DFT results

HfSn3Se8 (space group Cmmm) by DFT-PBE (remark: doubtful: it includes the strain energy of another functional's geometry) -> formation enthalpy -0.3 eV/atom
orthorhombic dicobalt silicide, FM state by DFT-PBE -> formation enthalpy -0.5 eV/atom; vs experiment: Co2Si (Pnma): formation enthalpy -115 kJ/mol (298 K)
ordered In₀.₅Al₀.₅N (space group P3m1) by PET-MAD-S 1.6 (machine-learned potential) -> formation enthalpy -0.8 eV/atom
YAl₅N₆ (space group R32) by DFT-PBE -> formation enthalpy -1.2 eV/atom
WSnS₃Se (space group P3m1) by rev-vdW-DF2 -> formation enthalpy -0.4 eV/atom
HfTaNb2N4 (space group P3m1) by DFT (LDA) (remark: doubtful: it includes the strain energy of another functional's geometry) -> formation enthalpy -1.9 eV/atom
Li2SrNb2O7 (space group I4/mmm) by DFT (LDA) -> formation enthalpy -3.1 eV/atom
CoTe₂ (cobalt ditelluride) (space group P6₃/mmc) by DFT-r2SCAN (remark: doubtful: it includes the strain energy of another functional's geometry) -> formation enthalpy 0.0 eV/atom; vs experiment: CoTe2 (Pnnm): formation enthalpy -19.5 kcal/mol (measured at 603-723 K, corrected to 298 K with estimated heat capacity change, emf cell)
CuSiC (space group F-43m) by PET-OMat-S (machine-learned potential) -> formation enthalpy 1.3 eV/atom
VTi₃Si₃Ge (space group Pm) by DFT-PBEsol -> formation enthalpy -0.7 eV/atom
GeSiCSn (space group R3m) by rev-vdW-DF2 -> formation enthalpy 0.3 eV/atom
Ag₃NbS₄ (space group P-43m) by DFT-PBEsol -> formation enthalpy -0.5 eV/atom
Zr2TaCo3 (space group Cm) by WC (remark: doubtful: it includes the strain energy of another functional's geometry) -> formation enthalpy -0.2 eV/atom
LaZn₃Si₂ (space group P6/mmm) by PET-OMAD-S (machine-learned potential) -> formation enthalpy -0.2 eV/atom
ordered AlAs₀.₂₅Sb₀.₇₅ (space group I-42m) by SCAN -> formation enthalpy -0.3 eV/atom
GeZrBi₂Br₂, atomically thin sheet by MACE-MPA-0 (machine-learned potential) -> formation enthalpy -0.4 eV/atom